Computed values

formula & symmetry & case & method & remark & ΔE_f [eV] \\
\hline
B8PAs6Sb & Cm, No. 8 & neutral As vacancy defect (VAs) (site 4 of 6), 32-site supercell, all Δμ = 0 relative to the elemental phases & r2SCAN+D3(BJ)-ATM & doubtful: it includes the strain energy of another functional's geometry & 5.96 \\